Simulation summary

Task: estimate the r2SCAN ΔSCF on r2SCAN+rVV10 geometries result for a surface Hf atom (bonded to 6 O, and to O of the adsorbate; 1.1 Å below the adsorbate-free surface's top heavy atom; one of 2 alike) beside intact adsorbed CO2 on hydroxylated monoclinic HfO2(001), with 7.6 bridging OH per nm² (coverage 0.95 per nm²) (remark: its lab check passed, but had no case like this; its calibration, in a metal, may not carry over; a bond of the surface opens; less sure for a transition metal in a compound).
Answer: Hf 4f7/2 BE (vs. E_vac of the adsorbate-free surface, one-point calibration to experiment) 21.61 eV